Calculated properties

1. ordered Mg0.5Zn0.5BeSe2 (I-4): HSE06 with spin-orbit coupling where it matters, at 300 K valence-band DOS effective mass m_d* from HSE06 0.90 m_e